DFT results

We ran PET-OMAD-S (machine-learned potential) on In₂Ni₃Se₂ (space group #166) (+1% strain applied along the [11̄00] axis) and found that its energy relative to the unstrained cell is 0.460 meV/atom and its uniaxial stress, positive in tension is 0.878 GPa.

We ran LDA on Sr2Pd4Si3 (space group I-4m2) and found that its calculated band gap is 0.0 eV.

When Cs₂KRbSe₆ (space group #8) is calculated with r2SCAN, the mean electron mass is 0.55 m_e.

We ran HSE06 on CaPb₂Te₃ (space group #15) and found that its calculated band gap is 1.7 eV.